crystal & symmetry & system & functional & remark & luminescence band width at room temperature for capture of an electron by the defect with charge 0 [eV] \\
\hline
Ba2OSe & Pmn21 & N on O's site & r2SCAN+rVV10 with HSE06 band edges & further charges may be stable & 0.44 \\